Calculated properties

| Compound | System | Method | Remark | Thermodynamic energy threshold E_thr at 0 K [eV] |
|---|---|---|---|---|
| gas-phase ion-pair formation e⁻ + BMeEt → BEt⁺ (rearranged) + CH3⁻ + e⁻ | - | r²SCAN-D4//ωB97X-D3(BJ) | not checked against measurements | 11.59 |
| dissociative electron capture by gaseous SnCl4 to give SnCl3 + Cl⁻ | - | PBE0-D3(BJ)//ωB97X-D3(BJ) | not checked against measurements | -0.04 |
| dissociative electron ionisation of an isolated HNC molecule into CN⁺, atomic hydrogen and 2 outgoing electrons | parent molecule: hydrogen isocyanide | B2GP-PLYP-D3(BJ)//ωB97X-D3(BJ) | this method's mean absolute error is over its lab check's limit | 18.86 |
| gas-phase electron-impact dissociative ionization e + Ge(SiH3)2 → Ge(SiH3)⁺ + SiH3 + 2e | - | CCSD(T)//ωB97X-D3(BJ) | not checked against measurements | 10.00 |
| gas-phase ion-pair dissociation e⁻ + (CF3)2CHOH → CF3CH(CF2)OH⁺ + F⁻ + e⁻ | parent molecule: hexafluoroisopropanol | PBE0-D3(BJ)//ωB97X-D3(BJ) | not checked against measurements | 10.28 |
| dissociative electron capture by gaseous CHF2CN to give CF2CN + H⁻ | parent molecule: difluoroacetonitrile | ωB97M-V//ωB97X-D3(BJ) | not checked against measurements | 3.30 |
| gas-phase dissociative ionization e⁻ + SnMe2(SiH3) → SnMe(SiH3) + CH3⁺ + 2 e⁻ | - | ωB97M-V//ωB97X-D3(BJ) | not checked against measurements | 11.55 |
| gas-phase dissociative ionization e⁻ + SnH(vinyl) → Sn(vinyl) + H⁺ + 2 e⁻ | - | ωB97M-V//ωB97X-D3(BJ) | not checked against measurements | 16.07 |
| the gas-phase dissociative electron attachment e⁻ + GaCl(OH2) → Ga(OH2)⁻ (as loosely held pieces) + Cl | - | B2GP-PLYP-D3(BJ)//ωB97X-D3(BJ) | not checked against measurements | 4.47 |
| electron-attachment-induced fragmentation of vapor-phase AlClI into AlI⁻ and neutral Cl | - | CCSD(T)//ωB97X-D3(BJ) | not checked against measurements | 2.55 |
| gas-phase dissociative ionization e⁻ + BMe3(OH2) → BMe2(OH2) + CH3⁺ + 2 e⁻ | - | PBE0-D3(BJ)//ωB97X-D3(BJ) | not checked against measurements | 14.10 |
| the gas-phase dissociative ionization e⁻ + GaMe2F → GaMeF + CH3⁺ + 2 e⁻ | - | PBE0-D3(BJ)//ωB97X-D3(BJ) | not checked against measurements | 13.10 |